{"compound": "BaPt2GeBi", "space_group": "No. 11", "system": "(010) surface plane, 9.3 Å thick film", "method": "HSE06", "work function [eV]": 3.47}